Computed values

Within transition-state theory on r²SCAN+rVV10, the reaction HfCp2Me2 → Hf(C5H5)2Me* + Me* (HfCp2Me2 = bis(cyclopentadienyl)dimethylhafnium) at a full inhibitor layer of bis(dimethylamino)dimethylsilane (bound by SiMe2(NMe2)2 → SiC4H12N* + C2H6N*; 1.3 per nm²) on bare W(110) (1.48 nm² cell, gas at 10 Pa) (remark: not checked against measurements; an unconfirmed saddle; the inhibitors move aside, over an unknown barrier; the product can fall back, so it assumes a further step that takes 1 s; with estimated vibrations) is found to have a log10 of the net rate per site in s⁻¹ at 150 °C, for this reaction in the absence of competing ones of -24.4, a log10 of the net rate per site in s⁻¹ at 250 °C, for this reaction in the absence of competing ones of -22.9 and a log10 of the net rate per site in s⁻¹ at 350 °C, for this reaction in the absence of competing ones of -21.8.

Within r²SCAN + Landauer transport, the Σ57 (445)[1-10] symmetric tilt grain boundary in fcc Cu (remark: this method missed its lab check; a lower structure may exist) is found to have a specific resistance of 0.103 fΩ m², a mean probability of electron backscattering at the interface of 10.3 % and an area-normalized Landauer conductance of 1.000 ×10¹⁵ S/m².

Within ωB97M-V//ωB97X-D3(BJ), the gas-phase dissociative ionization e⁻ + Si(OH)(OtBu)2 → Si(OH)(OtBu)⁺ + OtBu + 2 e⁻ (remark: not checked against measurements) is found to have a 0 K thermochemical threshold energy of 11.22 eV.

An inhibitor layer of imidazole (bound by imidazole → imidazole*) on amorphous Al2O3 surface bearing 7.2 OH groups per nm² (supercell area 1.11 nm², surface density 0.9 molecules per nm²) was studied in transition-state theory on rev-vdW-DF2//r²SCAN+rVV10 (remark: r2SCAN+rVV10 missed its lab check on layers' densities and losses; one patch of a glass that a learned potential made; the slab has a lower form), where its log10(k_des/s⁻¹) for molecular desorption at 150 °C equals 1.6, its log10(k_des/s⁻¹) for molecular desorption at 250 °C equals 4.6, its log10(k_des/s⁻¹) for molecular desorption at 350 °C equals 6.6 and its log10(k_des/s⁻¹) for molecular desorption at 450 °C equals 8.1.

A Ga atom (bonded to 4 O; 3.06 Å from the defect) at interstitial H (charge -1; as H on metal; nearest metals In at 1.9 Å, In at 2.1 Å, Ga at 3.1 Å, Zn at 3.3 Å and Zn at 3.5 Å) in reduced-density amorphous InGaZnO4 (ρ = 5.24 g cm⁻³) was studied in DFT-r2SCAN (remark: such values missed their lab check; a learned potential made the glass; usually not the lowest form at this charge; the sign means little, as η is near 1), where its quadrupole interaction constant C_Q of the ⁷¹Ga nucleus equals -11.7 MHz and its quadrupole asymmetry parameter η equals 0.96.

Within PBE0-D3(BJ)//ωB97X-D3(BJ), the gas-phase reaction SiCl(CH3)3 + Si(O)(OSiH3)2 → Si(CH3)3(OSiCl(OSiH3)2) (second reactant: a molecular model of a silanone, which is an Si=O; surface modeled: silica) (remark: not checked against measurements) is found to have a molar reaction enthalpy ΔrH at T = 298 K of -306.0 kJ/mol.

Within r²SCAN+rVV10//rev-vdW-DF2, the reaction B2* → 2 B* on Si-terminated MnP-type RhSi(011) (axes b < a < c) (remark: not checked against measurements) is found to have a reaction energy for separately adsorbed reactants and products of 0.70 eV.

Hf-site La in ordered Hf0.5Zr0.5O2 (Pc) (atomically ordered alloy, global-minimum geometry for each charge state q) was studied in DFT-HSE06 (remark: not checked against measurements), where its Ω_rel for q = -1 with EF at the valence-band maximum equals 14.5 Å^3, its trace of the relaxation volume tensor for q = -1, EF at the CBM equals 12.7 Å^3, its strain derivative of the defect formation energy, dE_f/dε, for biaxial tension in the (001) plane, q = -1, EF at the VBM equals -261 meV/% and its linear coefficient of E_f(ε) for uniaxial stress in the [100] direction, ε > 0 in tension, charge state -1, εF at the VBM equals -55 meV/%.

A Ta interstitial defect in beta-silicon nitride was studied in DD-RSH-CAM (remark: a lower state may be missing; spin-orbit coupling matters here, and is left out; less sure for a partly filled d or f shell; this method missed its lab check), where its acceptor level (0/1−) above Ev equals 6.00 eV and its acceptor level (0/1−) below Ec equals 0.88 eV.

Within HSE06+rVV10 on r²SCAN+rVV10 geometries, one Cs atom on free-standing pristine monolayer 1H-WSe2 (remark: not checked against measurements) is found to have an activation energy for penetration of the sheet from the site where it lands of 11.06 eV.

gas-phase bond cleavage in SiF2(NH2)⁻ yielding SiF(NH2) + F⁻ was studied in ωB97M-V//ωB97X-D3(BJ) (remark: not checked against measurements), where its reaction energy for dissociation at 0 K equals 2.83 eV.

SiCl2/H(1 ML, fcc)/Ru(0001) (non-dissociative adsorption, θ = 0.99 nm⁻²) was studied in rev-vdW-DF2 (remark: a bond of the surface opens), where its shortest Si_ads–Ru_surf bond distance equals 2.34 angstrom.